Calculated properties

## non-crystalline InGaZnO4, 96 O atoms, defect-free, quenched sample 2
r2SCAN with semicore states results
remark: such values missed their lab check; a learned potential made the glass
avg. ¹⁷O QCC magnitude (C_Q, all sites): 3.68 MHz
mean absolute ¹⁷O quadrupolar coupling constant C_Q over the 50 sites coordinated by 3 metal atoms: 4.69 MHz
mean absolute ¹⁷O quadrupolar coupling constant C_Q over the 45 sites coordinated by 4 metal atoms: 2.58 MHz